DFT results

α-lanthanum dicarbide by r²SCAN+D4 -> density of states within about 0.2 eV of the Fermi level 0.325 states/eV per atom, mean Fermi velocity 7.583 10⁵ m/s
ZnInAlO4 in Imma, -4.5% uniaxial strain along [010], other dimensions held by DFT-PBEsol -> mean electron mass 0.27 m_e
lanthanum ruthenium phosphide (LaRu2P2) in I4/mmm, No. 139, (110) biaxial strain, ε = +2.4% by WC -> density of states within about 0.2 eV of the Fermi level 0.522 states/eV per atom, energy relative to the unstrained cell 16.18 meV/atom, mean in-plane stress, positive in tension 5.912 GPa
tin hafnium oxide (SnHfO4) in Cmmm, No. 65 by mBJ -> computed smallest direct gap 3.917 eV